DFT results

r2SCAN+rVV10 predicts that Sc2HfB6 in R-3m has a net spin moment of 0.00 Bohr magnetons per atom.

r2SCAN0 predicts that monoclinic MgPa₂O₆ in C2/c has a net spin moment of 0.00 Bohr magnetons per atom.

r²SCAN gives hexagonal TiBeC in P6₃/mmc a net spin moment of 0.00 Bohr magnetons per atom.

r²SCAN gives monoclinic BaSnP₂S₆ in P2₁ a net spin moment of 0.00 Bohr magnetons per atom.

r²SCAN gives LiTaO3 in C2/m a net spin moment of 0.00 Bohr magnetons per atom.

r2SCAN+U predicts that tetragonal CuCoO₂ in P4₂/mmc has a net spin moment of 0.00 Bohr magnetons per atom.

r²SCAN gives AcPaO4 in R-3m a net spin moment of 0.00 Bohr magnetons per atom.

GGA-PBEsol predicts that tetragonal ordered OsGe₀.₂₅Si₀.₇₅ in P4/mmm has a net spin moment of 0.00 Bohr magnetons per atom.